Simulation summary

Sr3Y3MgSe8 [R-3m] was studied in r²SCAN+rVV10, where its electric field gradient Vzz at Sr equals -2.27 ×10²¹ V/m², its asymmetry parameter of the electric field gradient at Sr equals 0.66, its magnitude of the Sr quadrupole coupling constant equals 16.8 MHz, its frequency of the uppermost Sr NQR line equals 2.70 MHz, its electric field gradient Vzz at Y equals 2.53 ×10²¹ V/m² and its asymmetry parameter of the electric field gradient at Y equals 0.57. Within r²SCAN, zircon-type TbPO4 is found to have an electric field gradient Vzz at P of -0.91 ×10²¹ V/m², an asymmetry parameter of the electric field gradient at P of 0.00, an electric field gradient Vzz at O of 8.99 ×10²¹ V/m², an asymmetry parameter of the electric field gradient at O of 0.13, a magnitude of the O quadrupole coupling constant of 5.57 MHz and a frequency of the uppermost O NQR line of 1.66 MHz. Within r²SCAN, ordered Ga0.5Al0.5As0.5P0.5 [R3m, no. 160] is found to have an electric field gradient Vzz at P of -2.78 ×10²¹ V/m² and an asymmetry parameter of the electric field gradient at P of 0.00. Within r²SCAN+rVV10, Cs9AlO4 [I4/mcm, no. 140] is found to have an electric field gradient Vzz at Al of -0.30 ×10²¹ V/m², an asymmetry parameter of the electric field gradient at Al of 0.00, a magnitude of the Al quadrupole coupling constant of 1.08 MHz, a frequency of the uppermost Al NQR line of 0.323 MHz, an electric field gradient Vzz at O of 0.92 ×10²¹ V/m² and an asymmetry parameter of the electric field gradient at O of 0.82. Within r²SCAN, YIrAs [I41md] is found to have an electric field gradient Vzz at Y of 2.77 ×10²¹ V/m², an asymmetry parameter of the electric field gradient at Y of 0.35, an electric field gradient Vzz at As of 0.98 ×10²¹ V/m², an asymmetry parameter of the electric field gradient at As of 0.59, a magnitude of the As quadrupole coupling constant of 7.34 MHz and a frequency of the uppermost As NQR line of 3.88 MHz. Within r²SCAN, La3Cu2Ag [P-3m1, no. 164] is found to have an electric field gradient Vzz at Ag of -1.00 ×10²¹ V/m² and an asymmetry parameter of the electric field gradient at Ag of 0.00. In2NpBr4F2 [C2/m, no. 12] was studied in r²SCAN+rVV10, where its electric field gradient Vzz at In equals -2.71 ×10²¹ V/m², its asymmetry parameter of the electric field gradient at In equals 0.23, its magnitude of the In quadrupole coupling constant equals 50.6 MHz, its frequency of the uppermost In NQR line equals 8.40 MHz, its electric field gradient Vzz at Br equals -12.8 ×10²¹ V/m² and its asymmetry parameter of the electric field gradient at Br equals 0.65. YZnIn [P63mc, no. 186] was studied in r²SCAN, where its electric field gradient Vzz at In equals 6.99 ×10²¹ V/m², its asymmetry parameter of the electric field gradient at In equals 0.00, its magnitude of the In quadrupole coupling constant equals 130 MHz and its frequency of the uppermost In NQR line equals 21.7 MHz. Within r²SCAN, RbTl2BiF6 [P21/c, no. 14] is found to have an electric field gradient Vzz at Rb of -4.74 ×10²¹ V/m², an asymmetry parameter of the electric field gradient at Rb of 0.15, a magnitude of the Rb quadrupole coupling constant of 15.3 MHz, a frequency of the uppermost Rb NQR line of 7.68 MHz, an electric field gradient Vzz at Tl of -2.44 ×10²¹ V/m² and an asymmetry parameter of the electric field gradient at Tl of 0.46. Within r²SCAN+rVV10, Ag3TaTe2Se2 [Cmm2, no. 35] is found to have an electric field gradient Vzz at Se of -7.19 ×10²¹ V/m² and an asymmetry parameter of the electric field gradient at Se of 0.00. Ba4PtIn [P21/m] was studied in r²SCAN, where its electric field gradient Vzz at In equals -6.18 ×10²¹ V/m², its asymmetry parameter of the electric field gradient at In equals 0.26, its magnitude of the In quadrupole coupling constant equals 115 MHz and its frequency of the uppermost In NQR line equals 19.1 MHz. La3Rh2Pd2Sn4 [Immm, no. 71] was studied in r²SCAN, where its electric field gradient Vzz at Rh equals -1.54 ×10²¹ V/m², its asymmetry parameter of the electric field gradient at Rh equals 0.10, its electric field gradient Vzz at Pd equals 14.8 ×10²¹ V/m², its asymmetry parameter of the electric field gradient at Pd equals 0.38, its magnitude of the Pd quadrupole coupling constant equals 237 MHz and its frequency of the uppermost Pd NQR line equals 69.1 MHz.